First-principles data

We ran RPBE//rev-vdW-DF2 on the reaction Si2H6* + F* → SiH3SiH2* + HF* on Si-terminated PtSi(011) (axes b < a < c) precovered with 5.1 F per nm² (slab area 1.58 × 10⁻¹⁴ cm² per cell) (remark: not checked against measurements; it may split as it lands; the surface itself rearranges) and found that its reaction energy with each species adsorbed separately is 0.45 eV. When the reaction Al(Me-amd)I* → Al(Me-amd)* + I* on Al/Cu-terminated θ-CuAl2(101) (Me-amd: N,N'-dimethylacetamidinate) is calculated with optB88-vdW//rev-vdW-DF2 (remark: this method puts whole depositions too far uphill), the reaction energy with each species adsorbed separately is 0.01 eV. When the reaction Al(CH3CH(CH2)CH3)2(Cp)* → Al(CH3CH(CH2)CH3)(Cp)* + CH3CH(CH2)CH3* on Al/Cu-terminated η2-CuAl(001) (axes b < c < a) is calculated with optB88-vdW//rev-vdW-DF2 (remark: this method puts whole depositions too far uphill; an adsorbate's ring lies on the surface, and has nearly left its metal), the reaction energy with each species adsorbed separately is -0.11 eV. When the etch step (*Si)SiI3 + HI(g) → *SiH + SiI4(g) (HI breaking the last Si-Si back bond; once the site has reacted with 2 HI) on Si(111) surface with each topmost Si atom bonded to one H atom (simulation box with 1.15 nm² in-plane area) is calculated with rev-vdW-DF2//r2SCAN+rVV10 (remark: not checked against measurements; may include the relief of strain in an etched pit; other bonds change too), the ΔE (separated reactants → adsorbed products) is -0.91 eV. We ran rev-vdW-DF2//r2SCAN+rVV10 on the reaction F* + H* → HF(g) (recombinative desorption) at neighbouring atoms of two dimers in one row (Ge-F and Sn-H) on otherwise H-covered Ge(001)-2×1 (2.56 nm² cell) (remark: not checked against measurements) and found that its ΔE_rxn (separated products) is 1.18 eV, its energy of reaction to the adsorbed products (desorption not included) is 0.92 eV and its product desorption energy is 0.26 eV. When H2O(a) → OH(a) + H(a) on the Mo(321) surface with a preadsorbed fluorine density of 10.8 atoms/nm² (slab area 1.11 × 10⁻¹⁴ cm² per cell) is calculated with rev-vdW-DF2 (remark: not checked against measurements), the reaction energy with each species adsorbed separately is -0.84 eV. When RuCl2(CO)3* + Al* → RuCl(CO)3* + AlCl* on the Al/Ru-terminated RuAl(110) surface is calculated with rev-vdW-DF2 (remark: this method puts whole depositions too far uphill), the reaction energy with each species adsorbed separately is -1.09 eV. We ran rev-vdW-DF2 on AlH(CH3)2* → Al(CH3)2* + H* on Al/Rh-terminated RhAl(110) with 3.0 preadsorbed CH2CHCH2 per nm² (slab area 1.01 × 10⁻¹⁴ cm² per cell) (remark: this method puts whole depositions too far uphill) and found that its reaction energy with each species adsorbed separately is -0.15 eV. We ran RPBE//rev-vdW-DF2 on the reaction AlHCl2* → AlCl2* + H* on Al-terminated NiAl(100) (remark: this method puts whole depositions too far uphill) and found that its reaction energy with each species adsorbed separately is -0.17 eV. When the reaction Si-O + HBr → Si-Br + H-O of one molecule with one Si-O bond in a-Hf2Si2O5N2 (for one 1.64 Å Si–O bond chosen for its low-energy transition state, attacked Si coordinated by 4 O, leaving O by 2 Si, Si–O–Si angle 135°) is calculated with r2SCAN+rVV10 (remark: this method missed its lab check on reaction energies; a learned potential made the glass; other bonds change too; the search is unsure in glasses with a metal; the molecule splits at another bond first), the energy of the product minus that of the free molecule plus the empty glass is 0.94 eV. We ran PBE0-D3(BJ) on r2SCAN+rVV10 geometries on the reaction Si-CH3 + H2S → Si-SH + CH4 of one molecule with one Si-CH3 bond in a-SiC:H with 42 at.% H (modeled as Si40C44H60) (at one 1.89 Å Si–C bond chosen for a low-energy product, with the attacked Si bonded to 4 C and the leaving C bonded to 3 H and 1 Si at 104°, 109° and 122° to the bond) (remark: the same calculation in r2SCAN+rVV10 missed its lab check on reaction energies; the glass is a bond-switching model) and found that its reaction energy ΔE (from the isolated molecule and bare glass, byproduct released as gas, negative if favorable) is -1.01 eV. When the reaction O-H* + O-Pd(acac)* → (O)2Pd* + Hacac (later ligand exchange; following O-H* + Pd(acac)2 → O-Pd(acac)* + Hacac; the grafted Pd is bonded to one O and one OH of the surface) on amorphous SiO2 with 4.1 × 10¹⁴ OH groups/cm² (simulation box cross-sectional area: 1.45 nm2) is calculated with rev-vdW-DF2//r2SCAN+rVV10 (remark: not checked against measurements; may be largely strain; one patch of a glass that a learned potential made; the initial surface has a lower form), the reaction energy to the separated products is 3.29 eV and the energy change to the adsorbed products, before desorption is 0.72 eV.